With r²SCAN+rVV10, we obtain for a surface Si atom (bonded to Co and Si, and to 2 O of the adsorbate; 0.4 Å above the adsorbate-free surface's top heavy atom) beside reacted O3 (split into 2 × O (on Si) and O (on Co and Si)) on bare CoSi2(111), ending in a Si-Co-Si trilayer (coverage 0.91 per nm²) (remark: other products may be lower) a length of the Si–Co bond of 2.16 Å, a silicon–silicon bond length of 2.54 Å and a d(Si–O_ads) of 1.66 Å.